Calculated properties

Calculations on AuAsTe [P-1] with r²SCAN+rVV10 yield a reflectance (450 nm) of 49 %, a reflectance (550 nm) of 46 %, a reflectance (633 nm) of 49 % and a reflectance (650 nm) of 50 %.
Calculations on Ti4Ni2O [Fd-3m] with r2SCAN yield a site moments (Ni) of 0.41 μB.
With r²SCAN+rVV10, we obtain for C18H10N2S2 [Pmn2_1] a mean Bader charge (C) of 0.08 e, a mean Bader charge (H) of 0.07 e, a mean Bader charge (N) of -1.28 e and a mean Bader charge (S) of 0.18 e.
Calculations on Y2Ni2Ga [Immm] with r2SCAN yield a reflectance (450 nm) of 54 %, a reflectance (550 nm) of 55 %, a reflectance (633 nm) of 53 % and a reflectance (650 nm) of 54 %.
With r²SCAN+rVV10, we obtain for RbLiTlBi [R3m] a distance to the next valence band of 0.54 eV.
Calculations on Y2PtAg [P21/m] with r2SCAN yield a mean Bader basin volume (Y) of 16.3 Å³, a mean Bader basin volume (Pt) of 32.4 Å³ and a mean Bader basin volume (Ag) of 27.9 Å³.
With r²SCAN+rVV10, we obtain for GaSe2 [Pm] a mean Bader basin volume (Ga) of 13.6 Å³ and a mean Bader basin volume (Se) of 30.8 Å³.
With r2SCAN, we obtain for SrIr3Si2 [P6/mmm] a width of hyperbolic range of 0.00 eV and a mean interband ε2 from 800 to 2500 nm of 23.
Calculations on RbLiYCl5 [C2/c] with r²SCAN+rVV10 shifted to the HSE06 gap yield a refractive index at 589 nm (at 4° from c) of 1.65, a refractive index at 589 nm (nearly perpendicular to the bc plane) of 1.66 and a refractive index at 589 nm (along b) of 1.67.
With r2SCAN, we obtain for CuCrTaS4 [Imma] a states at Fermi level with spin-orbit coupling of 0.33 per eV per atom and a cohesive energy with spin-orbit coupling of 4.76 eV/atom.
Calculations on HfCuZnSn [Pmmm] with r2SCAN yield a shear modulus of 64.8 GPa, a Young's modulus of 164 GPa, a Poisson ratio of 0.27, a density of 10.3 g/cm³, a hydrostatic bulk modulus of 117 GPa and a universal anisotropy index of 0.17.
With r²SCAN+U+rVV10, we obtain for C12H24Cl2N4NiO18Sr2 [P-1] an other spins edge below the valence band top of 0.43 eV and an other spins edge above the conduction band bottom of 0.02 eV.